Simulation summary

tetragonal AgCd$_2$InS$_4$ (space group I$\bar{4}$2m), -4.5% (001) biaxial strain / PBEsol / calculated electronic band gap 0.5 eV
NbMo3Se8 (space group P-6m2) / PBEsol+DMFT / calculated electronic band gap 0.0 eV
trigonal NbVW (space group P$\bar{3}$m1) / PBEsol / calculated electronic band gap 0.0 eV
tetragonal AlHfSe (space group P4/nmm), cell parameters taken from HfGaSe / vdW-DF3-opt2 / calculated electronic band gap 0.0 eV